Q: What does DFT (r2SCAN) give for WFeSi2 (space group P21) (remark: the magnetic order is undecided)?
A: The maximum atomic magnetic moment μ<sub>max</sub> is 1.49 μB, the μ_0M_s is 0.20 T and the magnitude of the spin polarisation of the Fermi-level density of states is 40 %.

Task: estimate the DFT (r2SCAN) result for CoCu7 (space group Fm-3m).
Answer: maximum atomic magnetic moment μ<sub>max</sub> 1.85 μB, μ_0M_s 0.00 T, magnitude of the spin polarisation of the Fermi-level density of states 0.00 % and energy advantage of parallel spin alignment over the best alternative arrangement -16 meV per magnetic atom